Task: estimate the HSE06+D3 result for a nanosheet of SiS$_{2}$ (silicon(IV) sulfide).
Answer: E$_{vac}$ − E$_{CBM}$ 4.71 eV

Q: What does r²SCAN+D3(BJ) give for a nanosheet of ZnPbSeTe (two layers, turned 180°, Se over Zn) (remark: doubtful)?
A: The E$_{vac}$ − E$_{CBM}$ is 4.28 eV.

Task: estimate the PBEsol+D3(BJ) result for a sheet of GaTeSiAs (remark: doubtful).
Answer: E$_{vac}$ − E$_{CBM}$ 4.13 eV

Q: What does LAK give for a sheet of CaTlSCl (remark: doubtful)?
A: The E$_{vac}$ − E$_{CBM}$ is 4.09 eV.

Task: estimate the HISS+SOC result for a sheet of LuOBr (two layers, parallel, Br over Br).
Answer: E$_{vac}$ − E$_{CBM}$ 2.82 eV

Task: estimate the HISS result for a nanosheet of GeP (germanium monophosphide).
Answer: E$_{vac}$ − E$_{CBM}$ 4.17 eV

Task: estimate the HSE03 result for a sheet of NbS2H (two layers, turned 180°, S over S).
Answer: E$_{vac}$ − E$_{CBM}$ 4.11 eV

Q: What does HSE06+D3 give for a nanosheet of ZrSeHI (two layers, parallel, Se over Zr) (remark: doubtful)?
A: The E$_{vac}$ − E$_{CBM}$ is 2.33 eV.

Q: What does LDA give for a sheet of Pb2Bi2S5 (two layers, turned 180°, S over a deeper S)?
A: The E$_{vac}$ − E$_{CBM}$ is 5.51 eV.

Q: What does rVV10 give for a nanosheet of HgSnSe$_{2}$ (remark: doubtful)?
A: The E$_{vac}$ − E$_{CBM}$ is 4.75 eV.

Task: estimate the PBE0@PBE result for a nanosheet of HfSSe (two layers, turned 180°, Se over S) (remark: doubtful).
Answer: E$_{vac}$ − E$_{CBM}$ 4.34 eV

Q: What does HSE06+D3 give for a sheet of Po2Bi2S (two layers, parallel, Po over Po)?
A: The E$_{vac}$ − E$_{CBM}$ is 4.24 eV.

Q: What does WC give for a nanosheet of Sc$_{2}$Se$_{3}$ (scandium sesquiselenide)?
A: The E$_{vac}$ − E$_{CBM}$ is 4.90 eV.

Q: What does r²SCAN+D3(BJ) give for a nanosheet of Sb$_{2}$SSe$_{2}$ (two layers, turned 180°, Se over Se)?
A: The E$_{vac}$ − E$_{CBM}$ is 4.79 eV.

Q: What does PBEsol+D3(BJ) give for a nanosheet of ordered GaTe$_{0.5}$Se$_{0.5}$ (two layers, turned 180°, Se over Ga) (remark: doubtful)?
A: The E$_{vac}$ − E$_{CBM}$ is 3.86 eV.